hybrid DFT (HSE06) run on BaTaNbO₆ (Cm, monoclinic) (remark: doubtful: it includes the strain energy of another functional's geometry) finished: mixing energy relative to BaTa₂O₆ and BaNb₂O₆ in the C2/m structure = -0.163 meV atom⁻¹